substrate-free Hf0.5Zr0.5O2 film 2 cation layers thick, cut parallel to the (001) plane of the tetragonal P42/nmc crystal, indexed on a 3.6 × 3.6 × 5.2 Å cell, Hf and Zr in alternate planes, with 2 H2O taken up on each face per 26 Å² cell | LDA on r2SCAN+rVV10 geometries (remark: not checked against measurements; it may have no barrier to the lower form; sensitive to the arrangement of H; only metastable) | magnitude of the difference between its faces' vacuum levels: 0.46 eV
isolated GeO2(001) slab of 6 cation planes built from the α-PbO2-like Pbcn phase, indexed on a 4.3 × 5.3 × 4.8 Å cell, 2×1 cell, with 5 H2O taken up on each face per 46 Å² cell | r2SCAN+rVV10 (remark: not checked against measurements; some molecules are loosely bound and turn easily; sensitive to the arrangement of H) | magnitude of the difference between its faces' vacuum levels: 0.00 eV | change in ionisation energy from the bare film (from the bulk band edge, mean of both faces): -1.75 eV